Simulation summary

Crystal	Symmetry	System	Theory	Remark	Result
Ba3Mg2Cd4As6	I4/mmm, #139	carriers: both	HSE06	-	minimum eigenvalue of the electron effective mass tensor at the HSE06 level 0.21 m_e; HSE06 electron effective mass along the heaviest direction 17.14 m_e; assured DOS mass md* for electrons from HSE06 0.48 m_e; HSE06 conduction-band complexity factor 2; assured HSE06 conduction-band complexity factor 2; minimum vertical separation between the two lowest conduction bands near the CBM (HSE06) 0.12 eV
KTmO2	P6_3/mmc, #194	wavelength: 213, thickness: 1200, diameter: 40, bias: 3, gap: HSE06, bands: semilocal	HSE06, without spin-orbit coupling	4f levels left out	computed energy gap of the photodiode's absorbing layer 5.62 eV
RaSiO3	C2/c, #15	-	DD-r²SCANH with spin-orbit coupling	-	Eg^dir − Eg (DD-r2SCANH) 0.00 eV
NbS2 (niobium disulfide)	R-3m, #166	wavelength: 633, thickness: 10	r2SCAN	-	minimum plasma energy over polarizations 1.51 eV; Ep,mid/Ep,max of the three principal plasma energies 1; reflectance R at λ = 633 nm 48 %; LSPR quality factor −ε′/ε″ (λ = 633 nm) 0.20; lightness L* 66; color coordinate a* 10
ReOs2Al3Ge2 (110) surface	P4/mmm, #123	-	r2SCAN	-	work function φ 4.75 eV
CsGaS2-mC16	-	-	r²SCAN+rVV10	-	shear modulus 9 GPa; elastic modulus (E) 23 GPa
Ta4SiAs3 (112) surface	Pmm2, #25	-	r²SCAN+rVV10	-	surface formation energy 2.24 J/m^2
Sr3Ca3SnGeS8	R3m, #160	-	r²SCAN+rVV10	-	E_form -1.95 eV atom⁻¹